{"formula": "gaseous ZnH(vinyl)⁺", "case": "doublet, cation of: hydrido(vinyl)zinc", "xc": "ωB97X-D3(BJ)", "E_ZPE [eV]": 1.228, "harmonic wavenumber of the lowest-frequency vibration [cm-1]": 140, "largest harmonic wavenumber [cm-1]": 3184}
{"formula": "aqueous cleavage of the In-O bond of In(OH)2(H2O)-OZn(OH)(H2O)2 (a cluster model of an oxide of In, Ga, Zn or Sn, such as IGZO or ITO) by OH⁻", "case": "3 further explicit waters, etchant at 1 mol/L, hydrolysis", "xc": "ωB97M-V/SMD//B3LYP-D4", "remark": "this method missed its lab check; includes the metal's uptake of water; the metal may hold too few waters; forms with a further bridge, which can be much lower, were left out", "relative Gibbs energy of the pre-reactive complex (25 °C, separated reactants as zero) [kJ/mol]": -38.2, "ΔG(separated reactants → TS) at 25 °C for In–O rupture [kJ/mol]": 0.5, "ΔG of the product complex vs. separated reactants (25 °C) [kJ/mol]": -20.4}
{"formula": "single gas-phase pair of neutral Cl and Ca atoms", "case": "lowest electronic state found, classical scattering by the repulsive part of the potential, Ca striking Cl at rest, by laboratory energy", "xc": "scalar-relativistic r2SCAN", "remark": "not checked against measurements", "nuclear stopping cross-section εn at an incident energy of 213 eV [eV Å²]": 371, "nuclear stopping cross-section εn at an incident energy of 639 eV [eV Å²]": 638, "nuclear stopping cross-section εn at an incident energy of 2131 eV [eV Å²]": 955, "nuclear stopping cross-section εn at an incident energy of 6392 eV [eV Å²]": 1240}
{"formula": "non-crystalline HfO2 with 6.7 surface OH groups per square nanometer", "case": "reaction C4H9S* → C4H8 + S* + H* at a full inhibitor layer of butanethiol (bound by BuSH + OH* → C4H9S* + H2O; 3.3 per nm²), 1.19 nm² cell", "xc": "transition-state theory on HSE06-D3(BJ)//r2SCAN+rVV10", "remark": "r2SCAN+rVV10 missed its lab check on layers' densities and losses; one patch of a glass that a learned potential made; with estimated vibrations", "log10 of the site-normalised net rate (s⁻¹) at 150 °C, parallel reactions not considered": -12.5, "log10 of the site-normalised net rate (s⁻¹) at 250 °C, parallel reactions not considered": -7.7, "log10 of the site-normalised net rate (s⁻¹) at 350 °C, parallel reactions not considered": -4.5, "log10 of the site-normalised net rate (s⁻¹) at 450 °C, parallel reactions not considered": -2.1}
{"formula": "bare ruthenium(0001)", "case": "reaction Hf(NMe2)4 → Hf(NMe2)3* + NMe2* (Hf(NMe2)4 = tetrakis(dimethylamido)hafnium) at a full inhibitor layer of chlorotrimethylsilane (bound by SiMe3Cl → SiC3H8Cl* + ½ H2; 1.9 per nm²), 1.57 nm² cell", "xc": "r2SCAN+rVV10", "remark": "an unconfirmed saddle; other bonds change too; the inhibitors move aside, over an unknown barrier", "Hf–N distance of the forming or breaking bond in the activated complex [Å]": 2.68, "Hf–Ru distance of the forming or breaking bond in the activated complex [Å]": 3.20, "N–Ru distance of the forming or breaking bond in the activated complex [Å]": 2.17}
{"formula": "Si substituting for Ti at the asymmetric 82° grain boundary (-1 3 -2)/(-1 0 1) in C54 TiSi2", "case": "lowest arrangement found, 9.93 antisite atoms per nm², with a the shortest axis and c the longest", "xc": "PBEsol + Landauer transport", "remark": "the same calculation in r2SCAN missed its lab check on pure metals' clean boundaries; a lower structure may exist", "specific resistance [fΩ m²]": 3.30, "average reflection probability R for electrons incident from the (-1 3 -2) grain [%]": 67.4, "average reflection probability R for electrons incident from the (-1 0 1) grain [%]": 68.2, "Landauer conductance per unit cross-sectional area [×10¹⁵ S/m²]": 0.2051}
{"formula": "RuBr(CO)3(g) dissociating to RuBr(CO)2(g) and CO(g)", "xc": "B2GP-PLYP-D3(BJ)//ωB97X-D3(BJ)", "remark": "not checked against measurements", "bond dissociation energy (BDE) at 0 K [eV]": 1.30}
{"formula": "Al-terminated θ-CuAl2(101) with a flat, clean surface", "case": "cut with its top layer 1.19 Å above the next (Al) layer, primitive surface cell", "xc": "r²SCAN", "Δd12/d12 [%]": -36.9}